First-principles data

With TPSS, we obtain for the (110) surface of ordered MgS0.5Te0.5 [I-42d] (6.4 Å film) an E_vac − E_CBM of 3.02 eV. Calculations on the (11-20) surface of ordered Mg0.25Cd0.75S0.5Se0.5 [R3m] (6.3 Å film) with DFT (r2SCAN) yield an E_vac − E_CBM of 3.75 eV.